Simulation summary

crystal & system & functional & result \\
\hline
monoclinic hafnium dioxide & Sc$_\text{Hf}$–Nb$_\text{Hf}$ complex, charge +1, spin 1/2, about C1 symmetry, nucleus: Sc with 7 O at 2.12 to 2.28 Å, part of the defect, 2.19 Å from the atom with the most spin & hybrid DFT (HSE06) & net spin on the atom (in its Voronoi cell) -0.007 electrons; net s spin on the atom (in its PAW sphere) -0.001 electrons; net p spin on the atom (in its PAW sphere) -0.002 electrons; net d spin on the atom (in its PAW sphere) -0.008 electrons \\
4H-carborundum & point defect Ru$_\text{i}$, 4H polytype, charge -1, spin 1/2, about C1 symmetry, nucleus: Si with 3 C at 1.85 to 1.96 Å and 1 Ru at 2.16 Å, 2.16 Å from the atom with the most spin & DD-PBE0 on HSE06 geometries & net spin on the atom (in its Voronoi cell) 0.031 electrons \\